TiSi2 (Fddd), Al on Si's site, with a the shortest axis and c the longest | RPBE (remark: not checked against measurements) | relative formation energy of Al (most stable site = 0) under extreme Ti-rich conditions, at which a native defect forms at no energy cost: 0.00 eV | relative formation energy of Al (most stable site = 0) under extreme Si-rich conditions, at which a native defect forms at no energy cost: 1.72 eV | defect formation energy relative to the lowest-energy Al site, with chemical potentials halfway between their extremes: 0.00 eV